Within DD-PBE0 on HSE06 geometries, a defect pair of aluminum replacing zirconium and hafnium replacing zirconium in m-zirconium oxide (charge 0, spin 1/2, about C1 symmetry, nucleus: O with 3 Zr at 2.03 to 2.18 Å, 2.97 Å from the atom with the most spin) (remark: a lower, rearranged state exists) is found to have an isotropic ¹⁷O hyperfine coupling a of -3.13 MHz, an axial ¹⁷O hyperfine coupling b (A∥ = a + 2b) of -3.86 MHz, a quadrupole coupling eQVzz/h of ¹⁷O of -0.93 MHz and a net spin on the atom (in its Voronoi cell) of 0.021 electrons. Within r²SCAN on HSE06 geometries, a defect pair of lanthanum replacing zirconium and silicon replacing hafnium in hafnium zirconate (HfZrO4) (#7) (polar orthorhombic phase, Hf and Zr in alternate (001) planes, charge 0, spin 1/2, about C1 symmetry, nucleus: O with 1 Si at 1.70 Å, 2 Zr at 2.27 to 2.41 Å and 1 Hf at 2.71 Å, 2.59 Å from the atom with the most spin) (remark: a lower, rearranged state exists; in a test radical the isotropic part was over 25% off the all-electron value) is found to have an isotropic ¹⁷O hyperfine coupling a of -4.85 MHz and an axial ¹⁷O hyperfine coupling b (A∥ = a + 2b) of -4.27 MHz. Within HSE, a defect pair of hafnium replacing aluminum and silicon replacing aluminum in theta-aluminium oxide (charge +1, spin 1/2, on the Al site with 4 O at a mean 1.77 Å and the Al site with 6 O at a mean 1.93 Å, about Cs symmetry, nucleus: O with 1 Si at 1.63 Å and 2 Al at 1.97 Å, 3.4 Å from the atom with the most spin) (remark: this charge is never the stable one) is found to have an isotropic ¹⁷O hyperfine coupling a of -27.2 MHz, an axial ¹⁷O hyperfine coupling b (A∥ = a + 2b) of -2.15 MHz, a quadrupole coupling eQVzz/h of ¹⁷O of -3.90 MHz, a field-gradient asymmetry η of 0.88, a net spin on the atom (in its Voronoi cell) of 0.036 electrons and a net s spin on the atom (in its PAW sphere) of 0.003 electrons. Within PBEsol on HSE06 geometries, Tc on Zn's site in wurtzite ZnO (P63mc) (charge +2, spin 1/2, about Cs symmetry, nucleus: O with 1 Tc at 1.90 Å and 3 Zn at 2.05 to 2.10 Å, 1.9 Å from the atom with the most spin, mean of 2 alike) (remark: the ground state is unsure) is found to have an isotropic ¹⁷O hyperfine coupling a of 1.05 MHz, an axial ¹⁷O hyperfine coupling b (A∥ = a + 2b) of -5.08 MHz, a quadrupole coupling eQVzz/h of ¹⁷O of 3.92 MHz and a net spin on the atom (in its Voronoi cell) of 0.024 electrons. Within PBEsol on HSE06 geometries, silver replacing hafnium in monoclinic hafnium dioxide (#14) (charge +2, spin 1/2, about C1 symmetry, nucleus: O with 3 Hf at 2.06 to 2.11 Å, 2.61 Å from the atom with the most spin) is found to have an isotropic ¹⁷O hyperfine coupling a of -9.39 MHz, an axial ¹⁷O hyperfine coupling b (A∥ = a + 2b) of -20.9 MHz, a quadrupole coupling eQVzz/h of ¹⁷O of -1.51 MHz and a net spin on the atom (in its Voronoi cell) of 0.135 electrons. Within HSE, a defect pair of a silicon-on-hafnium antisite and a vacancy on the oxygen sublattice in zircon-type hafnium orthosilicate (charge -1, spin 1/2, about C1 symmetry, nucleus: O with 2 Si at 1.65 to 1.75 Å and 1 Hf at 2.35 Å, 1.75 Å from the atom with the most spin) is found to have an isotropic ¹⁷O hyperfine coupling a of -76.5 MHz, an axial ¹⁷O hyperfine coupling b (A∥ = a + 2b) of -7.92 MHz, a quadrupole coupling eQVzz/h of ¹⁷O of -5.04 MHz, a field-gradient asymmetry η of 0.67, a net spin on the atom (in its Voronoi cell) of 0.051 electrons and a net s spin on the atom (in its PAW sphere) of 0.008 electrons. Nickel replacing titanium in rutile titania (#136) (charge +1, spin 1/2, about C1 symmetry, nucleus: O with 1 Ni at 1.88 Å and 2 Ti at 1.90 to 2.07 Å, 2.62 Å from the atom with the most spin) was studied in DD-PBE0 on HSE06 geometries (remark: this charge is never the stable one; the ground state is unsure), where its isotropic ¹⁷O hyperfine coupling a equals -3.90 MHz, its axial ¹⁷O hyperfine coupling b (A∥ = a + 2b) equals -4.72 MHz, its quadrupole coupling eQVzz/h of ¹⁷O equals -7.10 MHz and its net spin on the atom (in its Voronoi cell) equals 0.021 electrons. Within PBEsol on HSE06 geometries, osmium replacing silicon in α-quartz silicon dioxide (#154) (charge -1, spin 3/2, about C2 symmetry, nucleus: O with 1 Si at 1.60 Å and 1 Os at 1.94 Å, 1.94 Å from the atom with the most spin, mean of 2 alike) is found to have an isotropic ¹⁷O hyperfine coupling a of 1.63 MHz, an axial ¹⁷O hyperfine coupling b (A∥ = a + 2b) of 4.75 MHz and a net spin on the atom (in its Voronoi cell) of 0.194 electrons. Al on Ga's site next to Fe on Ga's site in β-Ga2O3 (C2/m) (charge +1, spin 2, on the Ga site with 6 O at a mean 2.00 Å and the Ga site with 6 O at a mean 2.00 Å, about C1 symmetry, nucleus: O with 1 Fe at 1.86 Å, 1 Ga at 1.90 Å and 1 Al at 1.99 Å, 1.86 Å from the atom with the most spin) was studied in r²SCAN on HSE06 geometries (remark: the ground state is unsure; in a test radical the isotropic part was over 25% off the all-electron value), where its isotropic ¹⁷O hyperfine coupling a equals -9.95 MHz and its axial ¹⁷O hyperfine coupling b (A∥ = a + 2b) equals 2.67 MHz. A defect pair of lithium replacing zinc and a zinc-on-gallium antisite in monoclinic indium gallium zinc oxide (InGaZnO4) (#10) (Ga and Zn ordered in rows, charge -1, spin 1/2, about C1 symmetry, nucleus: O with 2 Ga at 1.85 to 1.90 Å and 1 Zn at 1.99 Å, 2.83 Å from the atom with the most spin) was studied in HSE, where its isotropic ¹⁷O hyperfine coupling a equals -4.50 MHz, its axial ¹⁷O hyperfine coupling b (A∥ = a + 2b) equals -5.08 MHz, its quadrupole coupling eQVzz/h of ¹⁷O equals 5.85 MHz, its field-gradient asymmetry η equals 0.59, its net spin on the atom (in its Voronoi cell) equals 0.025 electrons and its net s spin on the atom (in its PAW sphere) equals 0.001 electrons. Within PBEsol on HSE06 geometries, a defect pair of fluorine replacing oxygen and germanium replacing yttrium in cubic yttrium(III) oxide (#206) (charge -1, spin 1/2, on the Y site with 6 O at a mean 2.28 Å, about C1 symmetry, nucleus: O with 3 Y at 2.13 to 2.22 Å, 3.39 Å from the atom with the most spin) is found to have an isotropic ¹⁷O hyperfine coupling a of -9.59 MHz, an axial ¹⁷O hyperfine coupling b (A∥ = a + 2b) of -1.66 MHz, a quadrupole coupling eQVzz/h of ¹⁷O of 1.32 MHz and a net spin on the atom (in its Voronoi cell) of 0.023 electrons. Within HSE, a defect pair of a nitrogen-on-boron antisite and oxygen replacing nitrogen in hexagonal boron nitride (at the measured lattice, charge 0, spin 1/2, about Cs symmetry, nucleus: O with 2 B at 1.37 Å, part of the defect, 2.3 Å from the atom with the most spin) is found to have an isotropic ¹⁷O hyperfine coupling a of -24.4 MHz, an axial ¹⁷O hyperfine coupling b (A∥ = a + 2b) of -4.38 MHz, a quadrupole coupling eQVzz/h of ¹⁷O of 6.01 MHz, a field-gradient asymmetry η of 0.88, a net spin on the atom (in its Voronoi cell) of 0.024 electrons and a net s spin on the atom (in its PAW sphere) of 0.003 electrons. Within HSE, Ru on Ge's site in rutile GeO2 (P42/mnm) (charge +1, spin 3/2, about D2h symmetry, nucleus: O with 2 Ge at 1.90 to 1.95 Å and 1 Ru at 1.91 Å, 1.91 Å from the atom with the most spin, mean of 4 alike) is found to have an isotropic ¹⁷O hyperfine coupling a of -3.74 MHz, an axial ¹⁷O hyperfine coupling b (A∥ = a + 2b) of -6.31 MHz, a quadrupole coupling eQVzz/h of ¹⁷O of 6.36 MHz, a field-gradient asymmetry η of 0.13, a net spin on the atom (in its Voronoi cell) of 0.143 electrons and a net s spin on the atom (in its PAW sphere) of 0.002 electrons. Within HSE, osmium replacing titanium in antiferrodistortive strontium titanium oxide (charge -1, spin 1/2, about C4h symmetry, nucleus: O with 2 Ti at 1.93 to 1.99 Å and 2 Sr at 2.68 to 2.69 Å, 4.46 Å from the atom with the most spin, mean of 4 alike) (remark: some of the distortion may be the host's own) is found to have an isotropic ¹⁷O hyperfine coupling a of -0.53 MHz, an axial ¹⁷O hyperfine coupling b (A∥ = a + 2b) of -0.59 MHz, a quadrupole coupling eQVzz/h of ¹⁷O of -1.11 MHz, a field-gradient asymmetry η of 0.09, a net spin on the atom (in its Voronoi cell) of 0.003 electrons and a net p spin on the atom (in its PAW sphere) of 0.002 electrons. A defect pair of boron replacing magnesium and sodium replacing magnesium in B1 magnesia (charge -1, spin 1/2, about Cs symmetry, nucleus: O with 5 Mg at 1.96 to 2.05 Å, 2.76 Å from the atom with the most spin) was studied in r²SCAN on HSE06 geometries (remark: in a test radical the isotropic part was over 25% off the all-electron value), where its isotropic ¹⁷O hyperfine coupling a equals -41.0 MHz and its axial ¹⁷O hyperfine coupling b (A∥ = a + 2b) equals -4.21 MHz. Within PBEsol on HSE06 geometries, a defect pair of gallium replacing indium and a native oxygen interstitial in bixbyite indium sesquioxide (#206) (charge +1, spin 1/2, on the In site with 6 O at a mean 2.19 Å, about C1 symmetry, nucleus: O with 1 O at 1.32 Å and 2 In at 2.23 Å, 1.32 Å from the atom with the most spin) is found to have an isotropic ¹⁷O hyperfine coupling a of -15.0 MHz, an axial ¹⁷O hyperfine coupling b (A∥ = a + 2b) of -56.9 MHz, a quadrupole coupling eQVzz/h of ¹⁷O of -13.6 MHz and a net spin on the atom (in its Voronoi cell) of 0.331 electrons. Within PBEsol on HSE06 geometries, Hf on La's site next to a vacancy of La in hexagonal La2O3 (P-3m1) (charge -1, spin 1/2, about C1 symmetry, nucleus: O with 1 Hf at 2.09 Å, 1 O at 2.20 Å and 2 La at 2.41 to 2.56 Å, part of the defect, 2.2 Å from the atom with the most spin) (remark: this charge is never the stable one; not fully relaxed) is found to have an isotropic ¹⁷O hyperfine coupling a of -47.5 MHz, an axial ¹⁷O hyperfine coupling b (A∥ = a + 2b) of -66.4 MHz, a quadrupole coupling eQVzz/h of ¹⁷O of -6.54 MHz and a net spin on the atom (in its Voronoi cell) of 0.443 electrons. Within HSE, Hg on Sn's site in rutile SnO2 (P42/mnm) (charge 0, spin 1, about D2h symmetry, nucleus: O with 3 Sn at 2.06 to 2.07 Å, 4.68 Å from the atom with the most spin, mean of 2 alike) is found to have an isotropic ¹⁷O hyperfine coupling a of -4.67 MHz, an axial ¹⁷O hyperfine coupling b (A∥ = a + 2b) of -2.37 MHz, a quadrupole coupling eQVzz/h of ¹⁷O of 6.74 MHz, a field-gradient asymmetry η of 0.18, a net spin on the atom (in its Voronoi cell) of 0.026 electrons and a net s spin on the atom (in its PAW sphere) of 0.001 electrons.